formula & space group & case & theory & bulk modulus [GPa] & experiment \\
\hline
HfN & Fm$\bar{3}$m & at the lattice parameters of TiN & MACE-MPA-0 (machine-learned potential) & 576 & unstrained HfN (rock salt, Fm-3m): bulk modulus = 306 GPa (from single-crystal elastic constants) \\
CN$_2$NbZr$_2$ & I4mm & - & PET-OMat-S (machine-learned potential) & 245 & - \\
Cd$_3$S$_2$Se & P$\bar{3}$m1 & - & DFT-LDA & 88 & - \\
ordered CdS$_{0.4}$Se$_{0.4}$Te$_{0.2}$ & I$\bar{4}$m2 & - & PET-OMAD-S+D3(BJ) (machine-learned potential) & 57 & - \\
Mg2Zn2S3Se & P3m1 & - & r²SCAN & 65 & - \\
Na$_2$S$_4$W & Fd$\bar{3}$m & - & PET-MAD-S 1.6 (machine-learned potential) & 30 & - \\
SeTe$_2$Zn$_3$ & I$\bar{4}$m2 & - & r²SCAN+rVV10+SOC & 57 & - \\
AlGaNP & P3m1 & - & MACE-MPA-0 (machine-learned potential) & 95 & - \\